Computed values

Mg4Ag3Sn (R-3m), neutral Sn vacancy, 32-atom cell, from the pure elements by r2SCAN -> defect formation enthalpy ΔHf 0.57 eV
CdZn5O6 (C2/m), neutral Zn vacancy (site 3 of 3), 24-atom cell by HISS (remark: doubtful: the run may have ended in a false, metastable or unconverged electronic or spin state) -> theoretical widest gap in the density of states around EF 2.431 eV, theoretical energy gap between occupied and unoccupied states 0.000 eV, largest single-site spin moment (m_max) 0.361 Bohr magnetons
SnRh₅YP₂ (P4/mmm, tetragonal), neutral V_P, 36 atoms/cell by r2SCAN -> average nearest-neighbor outward relaxation at the defect site -0.032 Å, maximum host-atom displacement Δr_max 0.111 Å
TiAl3-type Pd3In (I4/mmm), As substituting for In, 1 in 8 by r2SCAN -> a-axis lattice constant 4.138 Å, lattice constant c 7.416 Å, average distance from the dopant site to its 12 nearest neighbors 2.794 Å, change in cell volume per atom -0.641 %